DFT results

formula; system; theory; remark; result
amorphous indium-gallium oxide (1:2 In:Ga); "O atom (bonded to 2 In and 1 Ga; 3.32 Å from the defect) at an O vacancy holding one H (charge +1; as H on metal; the missing O was bonded to 3 Ga; nearest metals Ga at 1.9 Å, Ga at 1.9 Å, Ga at 2.6 Å, In at 3.2 Å and Ga at 3.3 Å)"; DFT-r2SCAN; "such values missed their lab check; a learned potential made the glass"; "C_Q (e²qQ/h) of ¹⁷O 4.88 MHz; asymmetry parameter η of the electric field gradient tensor 0.43"
amorphous phase of In-Ga-Zn-O with 1:4:1 cation stoichiometry; "O atom (bonded to 3 Ga; 2.89 Å from the defect) at an O vacancy (charge +2; the missing O was bonded to 3 Ga; nearest metals Ga at 2.4 Å, Ga at 2.8 Å, Ga at 2.9 Å, Ga at 3.2 Å and Ga at 3.3 Å)"; LAK on r2SCAN geometries; "such values missed their lab check; a learned potential made the glass; includes a lasting rearrangement of the glass"; C_Q (e²qQ/h) of ¹⁷O 4.56 MHz
amorphous indium-gallium oxide (2:1 In:Ga); "O atom (bonded to 4 In; 3.31 Å from the defect) at an O vacancy (charge +2; the missing O was bonded to 3 In; nearest metals In at 2.2 Å, In at 2.3 Å, In at 2.5 Å, In at 3.4 Å and In at 3.4 Å)"; HSE06 on r2SCAN geometries; "such values missed their lab check; a learned potential made the glass; the sign means little, as η is near 1"; C_Q (e²qQ/h) of ¹⁷O 3.12 MHz
amorphous indium-zinc oxide (1:1 In:Zn); "O atom (bonded to 2 In and 2 Zn; 2.84 Å from the defect) at an O vacancy with one H 2.2 Å away (charge -1; as H on metal; the missing O was bonded to 2 In and 1 Zn; the metals nearest to the vacant site are Zn at 1.7 Å, In at 1.7 Å, In at 1.9 Å, Zn at 3.1 Å and Zn at 3.5 Å)"; DFT-r2SCAN; "such values missed their lab check; a learned potential made the glass; it may ionize in a larger cell; metals trap two of the electrons, and in HSE06 such forms are almost never as stable as charge +1"; "C_Q (e²qQ/h) of ¹⁷O 1.47 MHz; asymmetry parameter η of the electric field gradient tensor 0.50"
amorphous gallium-zinc oxide (5:1 Ga:Zn); "O atom (bonded to 3 Ga; 3.82 Å from the defect) at interstitial H (charge -1; as a hydroxyl; nearest metals Zn at 2.5 Å, Ga at 2.5 Å, Zn at 2.6 Å, Ga at 2.8 Å and Ga at 3.0 Å)"; LAK on r2SCAN geometries; "such values missed their lab check; a learned potential made the glass; metals trap two of the electrons"; C_Q (e²qQ/h) of ¹⁷O 5.98 MHz
amorphous indium-gallium oxide (1:5 In:Ga); "O atom (bonded to 1 In and 2 Ga; 2.78 Å from the defect) at an O vacancy holding one H (charge +1; as H on metal; the missing O was bonded to 1 In and 2 Ga; nearest metals Ga at 1.8 Å, In at 2.3 Å, Ga at 3.0 Å, Ga at 3.6 Å and Ga at 3.7 Å)"; DFT-r2SCAN; "such values missed their lab check; a learned potential made the glass; includes a lasting rearrangement of the glass"; "C_Q (e²qQ/h) of ¹⁷O 5.52 MHz; asymmetry parameter η of the electric field gradient tensor 0.70"
amorphous phase of In-Ga-Zn-O with 3:2:1 cation stoichiometry; "O atom (bonded to 2 In, 1 Ga and 1 Zn; to 3 In and 1 Ga without the defect; 2.61 Å from the defect) at an O vacancy with one H 6.8 Å away (charge +1; as H on metal; the missing O was bonded to 2 In, 1 Ga and 1 Zn; the metals nearest to the vacant site are Zn at 1.9 Å, In at 1.9 Å, Ga at 2.3 Å, In at 2.5 Å and In at 3.4 Å)"; HSE06 on r2SCAN geometries; "such values missed their lab check; a learned potential made the glass; includes a lasting rearrangement of the glass; the sign means little, as η is near 1"; C_Q (e²qQ/h) of ¹⁷O -3.49 MHz
amorphous phase of In-Ga-Zn-O with 1:3:6 cation stoichiometry; "O atom (bonded to 1 Ga and 2 Zn; 3.12 Å from the defect) (the higher in coupling of 2 such) at interstitial H (charge -1; as H on metal; nearest metals Zn at 1.7 Å, Zn at 1.7 Å, Zn at 3.1 Å, Zn at 3.1 Å and Zn at 3.3 Å)"; LAK on r2SCAN geometries; "such values missed their lab check; a learned potential made the glass; usually not the lowest form at this charge"; C_Q (e²qQ/h) of ¹⁷O 4.64 MHz
amorphous phase of In-Ga-Zn-O with 5:1:3 cation stoichiometry; "O atom (bonded to 2 In and 1 Zn; 3.02 Å from the defect) at interstitial H (charge +1; as a hydroxyl; nearest metals Zn at 2.3 Å, Zn at 2.4 Å, Zn at 2.6 Å, In at 2.8 Å and Zn at 3.0 Å)"; DFT-r2SCAN; "such values missed their lab check; a learned potential made the glass"; "C_Q (e²qQ/h) of ¹⁷O 4.42 MHz; asymmetry parameter η of the electric field gradient tensor 0.14"
amorphous phase of In-Ga-Zn-O with 2:3:1 cation stoichiometry; "O atom (bonded to 1 In, 2 Ga and 1 Zn; 3.79 Å from the defect) at interstitial H (charge +1; as a hydroxyl; nearest metals Zn at 2.5 Å, In at 2.7 Å, Zn at 2.7 Å, In at 2.8 Å and Ga at 3.1 Å)"; HSE06 on r2SCAN geometries; "such values missed their lab check; a learned potential made the glass; includes a lasting rearrangement of the glass"; C_Q (e²qQ/h) of ¹⁷O -1.18 MHz
amorphous In-Ga-Zn oxide (In:Ga:Zn = 3:1:1); "O atom (bonded to 2 In and 1 Zn; 3.08 Å from the defect) at an O vacancy with one H 2.8 Å away (charge -1; as H on metal; the missing O was bonded to 3 In and 1 Ga; the metals nearest to the vacant site are Ga at 1.4 Å, In at 2.0 Å, In at 2.5 Å, In at 3.6 Å and Ga at 3.9 Å)"; LAK on r2SCAN geometries; "such values missed their lab check; a learned potential made the glass; metals trap two of the electrons, and in HSE06 such forms are almost never as stable as charge +1"; C_Q (e²qQ/h) of ¹⁷O 4.45 MHz
amorphous phase of In-Ga-Zn-O with 2:1:3 cation stoichiometry; O atom (bonded to 1 In and 2 Zn at 1.90 to 2.12 Å), melt-quench model no. 6, without defects; HSE06 on r2SCAN geometries; "such values missed their lab check; a learned potential made the glass"; C_Q (e²qQ/h) of ¹⁷O 3.96 MHz
amorphous Ga₂O₃ (a-Ga₂O₃); "O atom (bonded to 3 Ga; 2.96 Å from the defect) at an O vacancy holding one H (charge +1; as H on metal; the missing O was bonded to 3 Ga; nearest metals Ga at 1.7 Å, Ga at 1.9 Å, Ga at 2.3 Å, Ga at 3.0 Å and Ga at 3.7 Å)"; HSE06 on r2SCAN geometries; "such values missed their lab check; a learned potential made the glass"; C_Q (e²qQ/h) of ¹⁷O 6.53 MHz
amorphous Ga-Zn oxide (Ga:Zn = 1:1); "O atom (bonded to 1 Ga and 2 Zn; 3.06 Å from the defect) at interstitial H (charge -1; as H on metal; nearest metals Zn at 1.6 Å, Zn at 1.8 Å, Ga at 2.9 Å, Zn at 3.2 Å and Zn at 3.3 Å)"; DFT-r2SCAN; "such values missed their lab check; a learned potential made the glass; usually not the lowest form at this charge"; "C_Q (e²qQ/h) of ¹⁷O 3.55 MHz; asymmetry parameter η of the electric field gradient tensor 0.72"
amorphous In₂O₃ (a-In₂O₃); "O atom (bonded to 3 In; 3.58 Å from the defect) at an O vacancy (charge 0; the missing O was bonded to 4 In; nearest metals In at 1.8 Å, In at 1.9 Å, In at 2.2 Å, In at 2.9 Å and In at 3.5 Å)"; LAK on r2SCAN geometries; "such values missed their lab check; a learned potential made the glass; it may ionize in a larger cell"; C_Q (e²qQ/h) of ¹⁷O 4.73 MHz
amorphous indium-gallium oxide (1:1 In:Ga); O atom (bonded to 3 In at 2.01 to 2.10 Å), melt-quench model no. 6, without defects; HSE06 on r2SCAN geometries; "such values missed their lab check; a learned potential made the glass"; C_Q (e²qQ/h) of ¹⁷O 5.69 MHz
amorphous indium-zinc oxide (2:1 In:Zn); "O atom (bonded to 2 In and 2 Zn; to 2 In and 1 Zn without the defect; 3.05 Å from the defect) at an O vacancy holding one H (charge -1; as H on metal; the missing O was bonded to 3 In and 1 Zn; nearest metals In at 1.9 Å, In at 2.1 Å, In at 2.6 Å, Zn at 2.7 Å and In at 2.9 Å)"; DFT-r2SCAN; "such values missed their lab check; a learned potential made the glass; it may ionize in a larger cell; metals trap two of the electrons, and in HSE06 such forms are almost never as stable as charge +1"; "C_Q (e²qQ/h) of ¹⁷O 3.82 MHz; asymmetry parameter η of the electric field gradient tensor 0.53"
amorphous gallium-zinc oxide (1:2 Ga:Zn); "O atom (bonded to 1 Ga and 2 Zn; 3.36 Å from the defect) at interstitial H (charge -1; as H on metal; nearest metals Zn at 1.7 Å, Ga at 1.7 Å, Zn at 2.7 Å, Zn at 3.0 Å and Zn at 3.1 Å)"; DFT-r2SCAN; "such values missed their lab check; a learned potential made the glass; usually not the lowest form at this charge"; "C_Q (e²qQ/h) of ¹⁷O 5.36 MHz; asymmetry parameter η of the electric field gradient tensor 0.27"
amorphous In-Ga-Zn oxide (In:Ga:Zn = 5:1:6); "O atom (bonded to 3 In; 3.53 Å from the defect) at interstitial H (charge -1; as H on metal; nearest metals Zn at 1.6 Å, In at 2.0 Å, In at 3.3 Å, In at 3.3 Å and Zn at 3.4 Å)"; LAK on r2SCAN geometries; "such values missed their lab check; a learned potential made the glass; usually not the lowest form at this charge"; C_Q (e²qQ/h) of ¹⁷O 4.66 MHz
amorphous indium-zinc oxide (1:2 In:Zn); "O atom (bonded to 1 In and 3 Zn; 3.60 Å from the defect) at an O vacancy with one H 4.2 Å away (charge -1; as H on metal; the missing O was bonded to 2 In and 2 Zn; the metals nearest to the vacant site are In at 1.6 Å, Zn at 2.0 Å, Zn at 2.5 Å, In at 3.1 Å and Zn at 3.3 Å)"; HSE06 on r2SCAN geometries; "such values missed their lab check; a learned potential made the glass; it may ionize in a larger cell; metals trap two of the electrons, and in HSE06 such forms are almost never as stable as charge +1; the sign means little, as η is near 1"; C_Q (e²qQ/h) of ¹⁷O 2.71 MHz
amorphous phase of In-Ga-Zn-O with 1:2:1 cation stoichiometry; "O atom (bonded to 2 In, 1 Ga and 1 Zn; 2.97 Å from the defect) at interstitial H (charge -1; as a hydroxyl; nearest metals Ga at 2.5 Å, In at 2.7 Å, In at 3.0 Å, Ga at 3.1 Å and Zn at 3.1 Å)"; HSE06 on r2SCAN geometries; "such values missed their lab check; a learned potential made the glass; it may ionize in a larger cell; metals trap two of the electrons, and in HSE06 such forms are almost never as stable as charge +1"; C_Q (e²qQ/h) of ¹⁷O 2.66 MHz
amorphous phase of In-Ga-Zn-O with 10:1:1 cation stoichiometry; "O atom (bonded to 3 In and 1 Zn; 2.65 Å from the defect) at an O vacancy holding one H (charge -1; as H on metal; the missing O was bonded to 3 In and 1 Zn; nearest metals In at 2.1 Å, In at 2.1 Å, Zn at 2.2 Å, In at 2.6 Å and Zn at 3.7 Å)"; DFT-r2SCAN; "such values missed their lab check; a learned potential made the glass; it may ionize in a larger cell; metals trap two of the electrons, and in HSE06 such forms are almost never as stable as charge +1"; "C_Q (e²qQ/h) of ¹⁷O 2.07 MHz; asymmetry parameter η of the electric field gradient tensor 0.46"
amorphous indium-zinc oxide (5:1 In:Zn); "O atom (bonded to 4 In; to 3 In without the defect; 2.83 Å from the defect) at interstitial H (charge -1; as a hydroxyl; nearest metals Zn at 2.5 Å, In at 2.6 Å, In at 2.6 Å, In at 2.7 Å and In at 3.1 Å)"; LAK on r2SCAN geometries; "such values missed their lab check; a learned potential made the glass; it may ionize in a larger cell; metals trap two of the electrons, and in HSE06 such forms are almost never as stable as charge +1; includes a lasting rearrangement of the glass"; C_Q (e²qQ/h) of ¹⁷O 1.94 MHz
amorphous phase of In-Ga-Zn-O with 1:3:2 cation stoichiometry; "O atom (bonded to 1 Ga and 2 Zn; to 1 Ga and 3 Zn without the defect; 2.16 Å from the defect) at interstitial H (charge -1; as a hydroxyl; nearest metals Zn at 2.4 Å, Zn at 2.4 Å, Zn at 2.4 Å, Ga at 2.6 Å and In at 2.7 Å)"; LAK on r2SCAN geometries; "such values missed their lab check; a learned potential made the glass; metals trap two of the electrons, and in HSE06 such forms are almost never as stable as charge +1; includes a lasting rearrangement of the glass"; C_Q (e²qQ/h) of ¹⁷O 4.02 MHz
amorphous gallium-zinc oxide (2:1 Ga:Zn); "O atom (bonded to 2 Ga and 1 Zn; 3.60 Å from the defect) at interstitial H (charge +1; as a hydroxyl; nearest metals Ga at 2.5 Å, Zn at 2.6 Å, Ga at 3.2 Å, Zn at 3.3 Å and Ga at 3.3 Å)"; LAK on r2SCAN geometries; "such values missed their lab check; a learned potential made the glass; includes a lasting rearrangement of the glass"; C_Q (e²qQ/h) of ¹⁷O 5.14 MHz
amorphous phase of In-Ga-Zn-O with 1:1:4 cation stoichiometry; "O atom (bonded to 1 Ga and 3 Zn; 2.96 Å from the defect) at an O vacancy holding one H (charge +1; as H on metal; the missing O was bonded to 2 Ga and 2 Zn; nearest metals Ga at 1.8 Å, Ga at 1.9 Å, Zn at 2.5 Å, Zn at 2.7 Å and Zn at 3.3 Å)"; DFT-r2SCAN; "such values missed their lab check; a learned potential made the glass; includes a lasting rearrangement of the glass"; "C_Q (e²qQ/h) of ¹⁷O -2.89 MHz; asymmetry parameter η of the electric field gradient tensor 0.38"
melt-quenched amorphous InGaZnO₄ (quench rate 3 K/ps); "O atom (bonded to 1 In, 1 Ga and 1 Zn; 3.17 Å from the defect) at an O vacancy holding two H (charge 0; as two H on metals; the missing O was bonded to 2 In and 2 Zn; nearest metals In at 2.0 Å, Zn at 2.0 Å, Zn at 2.2 Å, In at 2.7 Å and Ga at 3.3 Å)"; DFT-r2SCAN; "such values missed their lab check; a learned potential made the glass"; "C_Q (e²qQ/h) of ¹⁷O 5.20 MHz; asymmetry parameter η of the electric field gradient tensor 0.49"
amorphous phase of In-Ga-Zn-O with 2:1:2 cation stoichiometry; "O atom (bonded to 1 Ga and 2 Zn; to 1 In, 1 Ga and 2 Zn without the defect; 2.99 Å from the defect) at an O vacancy holding one H (charge +1; as H on metal; the missing O was bonded to 3 In and 1 Zn; nearest metals In at 1.8 Å, Zn at 2.0 Å, In at 2.2 Å, Ga at 3.5 Å and Zn at 3.7 Å)"; LAK on r2SCAN geometries; "such values missed their lab check; a learned potential made the glass; includes a lasting rearrangement of the glass; the sign means little, as η is near 1"; C_Q (e²qQ/h) of ¹⁷O -2.10 MHz
amorphous In-Ga oxide (In:Ga = 3:1); O atom (bonded to 4 In at 2.14 to 2.35 Å), defect-free, quenched sample 5; DFT-r2SCAN; "such values missed their lab check; a learned potential made the glass"; "C_Q (e²qQ/h) of ¹⁷O 2.12 MHz; asymmetry parameter η of the electric field gradient tensor 0.64"
amorphous phase of In-Ga-Zn-O with 1:1:2 cation stoichiometry; O atom (bonded to 2 Ga and 1 Zn at 1.82 to 1.98 Å), melt-quench model no. 8, without defects; HSE06 on r2SCAN geometries; "such values missed their lab check; a learned potential made the glass"; C_Q (e²qQ/h) of ¹⁷O 6.04 MHz
amorphous indium-zinc oxide (1:3 In:Zn); "O atom (bonded to 3 In; 2.67 Å from the defect) at an O vacancy with one H 2.4 Å away (charge -1; as H on metal; the missing O was bonded to 1 In and 3 Zn; the metals nearest to the vacant site are In at 1.7 Å, Zn at 1.8 Å, Zn at 2.0 Å, Zn at 2.3 Å and In at 3.3 Å)"; LAK on r2SCAN geometries; "such values missed their lab check; a learned potential made the glass; it may ionize in a larger cell; metals trap two of the electrons, and in HSE06 such forms are almost never as stable as charge +1"; C_Q (e²qQ/h) of ¹⁷O 4.58 MHz
amorphous phase of In-Ga-Zn-O with 4:1:1 cation stoichiometry; "O atom (bonded to 2 In and 1 Ga; to 3 In and 1 Ga without the defect; 3.41 Å from the defect) at an O vacancy (charge +2; the missing O was bonded to 3 In and 2 Zn; nearest metals In at 2.3 Å, Zn at 2.5 Å, In at 2.5 Å, Zn at 2.5 Å and In at 2.6 Å)"; HSE06 on r2SCAN geometries; "such values missed their lab check; a learned potential made the glass; includes a lasting rearrangement of the glass"; C_Q (e²qQ/h) of ¹⁷O -3.27 MHz